## (10-10) hexagonal Zr3PtNi2Zn3 surface (No. 189), t_film = 12.0 Å
GGA-PBEsol results
density of states within about 0.2 eV of the Fermi level: 0.795 states/eV per atom

## monoclinic AgBi2Se3Cl (No. 11)
r²SCAN results
remark: doubtful: it includes the strain energy of another functional's geometry
formation energy: -0.50 eV/atom